DFT results

With r2SCAN+rVV10, we obtain for MgIn4GeSe8 (R3m) a volume of 26.0 Å³/atom.
Calculations on LaAuAl4Ge2 (R-3m) with r2SCAN yield a bulk modulus B of 88 GPa.
Calculations on C16H15NO4S (P-1) with r2SCAN+rVV10 yield a m_e* of 5.30 mₑ.
Calculations on KLiO (Pnma) with HSE06 yield a calculated direct band gap of 4.21 eV and a calculated E_gap with SO coupling of 4.19 eV.